Simulation summary

Crystal; Symmetry; System; Functional; Remark; Result
Ge vacancy near the SiO2/Si0.5Ge0.5(001) interface (Si0.5Ge0.5 strained to Si); -; 9.1 Å deep in Si0.5Ge0.5 from interface 2, site coordinated by 2 Ge and 2 Si; TASK; "one site in one model; not converged with the cell's size; the same calculation in HSE06 missed its lab check"; effective correlation energy U (charge 0) 0.57 eV
HfZrO4; Pc; Al on Zr's site next to N on O's site, polar orthorhombic phase, Hf and Zr in alternate (001) planes, charge -1, spin 1/2, on the O site with 1 Hf and 2 Zr at a mean 2.11 Å, about C1 symmetry, nucleus: Hf with 6 O at 2.02 to 2.32 Å and 1 N at 2.22 Å, 2.22 Å from the atom with the most spin; r2SCAN on HSE06 geometries; the isotropic part lacks core polarization; "isotropic ¹⁷⁷Hf hyperfine coupling a -23.1 MHz; axial ¹⁷⁷Hf hyperfine coupling b (A∥ = a + 2b) 0.58 MHz"
amorphous InGaZnO4 with a low mass density of 5.24 g cm⁻³; -; "O atom (bonded to 1 In and 2 Ga; to 2 In and 2 Ga without the defect; 1.68 Å from the defect) at an O vacancy (charge +2; the missing O was bonded to 1 In and 2 Ga; nearest metals Ga at 2.0 Å, In at 2.6 Å, Zn at 2.8 Å, Ga at 2.8 Å and Ga at 3.2 Å)"; HSE06 on r2SCAN geometries; "such values missed their lab check; a learned potential made the glass; includes a lasting rearrangement of the glass"; quadrupole coupling C_Q of ¹⁷O 5.76 MHz
vacancy-compensated Er-doped Pca2₁ Hf0.5Zr0.5O2, Er on 6.25% of cation sites and vacancies on 1.56% of O sites; -; (111)-oriented film at -2% biaxial strain, single Hf15Zr15Er2O63 special quasirandom structure, lowest unconstrained polarization-switching path found for 32 formula units; r2SCAN+rVV10; not checked against measurements; switching barrier 33.0 meV per formula unit
diffusion of the interstitial C along the coincidence interface of tetragonal MoSi2(110) with Si-terminated 3C-SiC(111); -; lattices matched 4:9 by surface cells, in-plane rotation 0.1°, SiC lattice strained to fit by -2% and -2.3%; GGA-PBEsol; "the same calculation in r2SCAN missed its lab check; an idealized interface"; "migration barrier (along [-111]) 2.17 eV; migration barrier (in the plane, perpendicular to [-111]) 2.56 eV; migration barrier in the easiest direction minus the bulk's 1.76 eV; migration barrier in the easiest direction minus the bulk's, plus the segregation energy -2.28 eV"
diamond cubic Si; -; indium-selenium pair (In_Si–Se_Si), charge 0, spin 1/2, about C3v symmetry, nucleus: Si with 4 Si at 2.36 Å, 3.71 Å from the atom with the most spin, mean of 6 alike; HSE06 hybrid DFT; "probably depends on the cell's size; the isotropic part lacks core polarization"; "isotropic ²⁹Si hyperfine coupling a -17.1 MHz; axial ²⁹Si hyperfine coupling b (A∥ = a + 2b) -0.86 MHz"
cubic Y2O3; Ia-3; Al on Y's site, charge +1, spin 1/2, on the Y site with 6 O at a mean 2.28 Å, about C1 symmetry, nucleus: Al with 4 O at 1.82 to 1.88 Å, part of the defect, 2.89 Å from the atom with the most spin; HSE06 hybrid DFT; -; "quadrupole coupling eQVzz/h of ²⁷Al 3.60 MHz; field-gradient asymmetry η 0.66; net spin on the atom (in its Voronoi cell) -0.006 electrons; net s spin on the atom (in its PAW sphere) -0.001 electrons; net p spin on the atom (in its PAW sphere) -0.002 electrons; net d spin on the atom (in its PAW sphere) -0.001 electrons"
Si2CN4; Aea2, no. 41; iridium incorporated on the carbon sublattice; HSE06 hybrid DFT; "spin-orbit coupling matters here, and is left out; less sure for a partly filled d or f shell; a charge may not be stable; the carriers may be the host's own; the host's gap may be too narrow"; "transition level above valence band (-2/-3) 5.46 eV; transition level below conduction band (-2/-3) 0.33 eV; transition level above valence band (-3/-4) 5.58 eV; transition level below conduction band (-3/-4) 0.20 eV"